hexagonal InN, boron dopant on an indium site (B_{In}) by DFT-HSE06 (remark: this charge state isn't settled) => distance from the B atom to its nearest neighbour, N (charge +4) 1.46 Å, displacement of the B atom from the lattice site (charge +4) 0.70 Å, distance from the B atom to its nearest neighbour, N (charge +1) 1.53 Å, displacement of the B atom from the lattice site (charge +1) 0.62 Å
YAl₃N₄ (Cm), boron dopant on an yttrium site (B_{Y}), ordered alloy by DFT-r2SCAN => distance from the B atom to its nearest neighbour, N (charge +2) 1.59 Å, displacement of the B atom from the lattice site (charge +2) 0.35 Å
InAl₇N₈ (Cm), boron dopant on an indium site (B_{In}), ordered alloy by DFT-r2SCAN => distance from the B atom to its nearest neighbour, N (charge +1) 1.64 Å, displacement of the B atom from the lattice site (charge +1) 0.09 Å, distance from the B atom to its nearest neighbour, N (charge 0) 1.67 Å, displacement of the B atom from the lattice site (charge 0) 0.04 Å
alpha-Si₃N₄, boron at an interstitial site (Bᵢ) by DFT-HSE06 (remark: the guest may have taken a host atom's site) => distance from the B atom to its nearest neighbour, N (charge +1) 1.49 Å